- C3 Ti2 Zr2 [C2/m], (101) facet: r2SCAN meta-GGA (remark: on (101), O next to Ti, H to Ti and Zr) DFT-r2SCAN energy of side-by-side H₂O dissociation products -3.35 eV